Simulation summary

formula; space group; system; functional; remark; result
α-Al2O3; R-3c; B on O's site; r²SCAN; -; "QTAIM charge of the B atom with the defect in the -2 charge state -2.87 e; QTAIM charge of the B atom with the defect in the -3 charge state -3.44 e"
sinoite (disilicon dinitride oxide); -; boron interstitial (B_i); r²SCAN; -; "QTAIM charge of the B atom with the defect in the +3 charge state 2.36 e; QTAIM charge of the B atom with the defect in the +2 charge state 1.61 e; QTAIM charge of the B atom with the defect in the +1 charge state 0.78 e; QTAIM charge of the B atom with the defect in the 0 charge state 0.04 e; QTAIM charge of the B atom with the defect in the -1 charge state -0.32 e; QTAIM charge of the B atom with the defect in the -2 charge state -0.86 e"
HfZrO4; P-1; B on Zr's site, an ordered alloy; r²SCAN; -; "QTAIM charge of the B atom with the defect in the +3 charge state 2.42 e; QTAIM charge of the B atom with the defect in the -1 charge state 2.42 e"
α-calcium difluoride; -; boron substitutional on fluorine (B_F); r²SCAN; this charge state isn't settled; QTAIM charge of the B atom with the defect in the -4 charge state -2.83 e